Computed values

| formula | case | theory | remark | minimum formation energy across sites in the -1 charge state (O–H configuration with two electrons trapped nearby) [eV] |
|---|---|---|---|---|
| H_i in a-InGaZnO4 | 168-atom sample no. 5, Fermi level at the conduction band minimum, against ½H2 | DFT-r2SCAN | a learned potential made the glass; not checked against measurements; includes a lasting rearrangement of the glass | -0.19 |